{"compound": "NiErSi", "space_group": "Pnma", "method": "DFT-r2SCAN", "remark": "4f levels left out", "calculated band gap [eV]": 0.00}
{"compound": "Ag2S3", "space_group": "Fdd2", "system": "As on S's site", "method": "the study of a defect (r²SCAN+rVV10, against HSE06's band edges)", "defect formation energy at mid-gap under the most favorable growth conditions [eV]": 0.13}
{"compound": "CeNiAl", "space_group": "P-62m", "system": "(20-21) surface, no spin", "method": "DFT-r2SCAN", "γ_surf [J/m2]": 1.47}
{"compound": "InSn2Sb", "space_group": "I-42d", "method": "r²SCAN+rVV10", "net magnetization [μB per atom]": 0.00}
{"compound": "Cu₃Mo₂O₁₀H₂", "space_group": "P-1", "method": "r²SCAN+U", "remark": "the magnetic order is undecided", "site magnetic moment (max.) [μ_B]": 0.75, "magnetization [T]": 0.17, "ferromagnetic stabilization energy relative to the lowest competing magnetic order [meV per magnetic atom]": 0.0}
{"compound": "durangite (NaAlAsO₄F)", "method": "DFT-r2SCAN", "elastic shear modulus [GPa]": 65, "Young's modulus [GPa]": 161}
{"compound": "AuSc3O6", "space_group": "P-1", "method": "DFT-HSE06", "net magnetization [μB per atom]": 0.00}
{"compound": "La₂CaGeO₆", "space_group": "R-3", "method": "DFT-HSE06", "calculated band gap [eV]": 6.29}
{"compound": "CuHf₂Ge₂", "space_group": "C2/m", "system": "(001) facet", "method": "the study of adsorption in HSE06 (starting from r²SCAN's structures)", "H adsorption energy (HSE06) [eV]": -0.541}
{"compound": "BiAg₃Te₄", "space_group": "C2/m", "method": "r²SCAN+rVV10", "E_form [eV per atom]": -0.09}
{"compound": "Hg₄Te₂SeS", "space_group": "I-42m", "method": "r²SCAN+rVV10", "crystal elongation from the Wulff construction": 1, "equilibrium morphology flatness": 1.19, "Wulff area fraction of the main facet family [%]": 56, "weighted surface energy of the Wulff shape [J/m2]": 0.263, "energy of formation of a 5 nm nanocrystal [eV per atom]": -0.101, "equilibrium crystal shape (ECS) sphericity Ψ": 0.92}
{"compound": "Ti₆ON", "space_group": "P-31c", "method": "DFT-r2SCAN", "E_form [eV per atom]": -1.30}
{"compound": "Cu₂RbI₃", "space_group": "Pnma", "method": "r²SCAN+rVV10", "net magnetization [μB per atom]": 0.00}
{"compound": "ZrP₂", "space_group": "Pnma", "system": "treated as non-magnetic", "method": "DFT-r2SCAN", "crystal density [g/cm^3]": 5.03, "atomization energy per atom [eV per atom]": 5.24, "DOS at EF [per eV per atom]": 0.127, "observed": "ZrP2 (Pnma): density = 5.098 g/cm³ (X-ray)"}
{"compound": "Co₂Fe", "space_group": "P-3m1", "system": "(01-11) facet, slab: large", "method": "DFT-r2SCAN", "ΔE_O* (r2SCAN) [eV]": -0.712}
{"compound": "Hf₂S", "space_group": "P6₃/mmc", "method": "r²SCAN+rVV10", "E_form [eV per atom]": -1.20}